Q: What does TASK give for V_O near the HfO2/GaAs(001) interface (Ga-terminated GaAs) (0.4 Å into the amorphous HfO2 from interface 2, the lower cation-terminated (001) face of GaAs against HfO2, at a site bonded to 2 Ga + 1 Hf) (remark: one site in one model; one charge is only metastable; the same calculation in HSE06 missed its lab check)?
A: The energy of the +1/0 transition level relative to the valence-band edge of GaAs is -0.42 eV, the energy of the 0/-1 transition level relative to the valence-band edge of GaAs is 1.84 eV, the energy of the 0/-2 transition level relative to the valence-band edge of GaAs is 1.78 eV and the energy of the -1/-2 transition level relative to the valence-band edge of GaAs is 1.73 eV.